Computed values

Task: estimate the GFN1-xTB (tight binding) result for W4PdGaS8 [F-43m].
Answer: lowest ω_opt(Γ) (< 0 if imaginary) 63.09 cm-1

Q: What does BEEF-vdW give for NbS (niobium monosulfide) [P-6m2]?
A: The D(E) averaged from about 0.2 eV below to about 0.2 eV above EF is 0.649 states/eV per atom and the mean magnitude of the group velocity on the Fermi surface is 5.460 10⁵ m/s.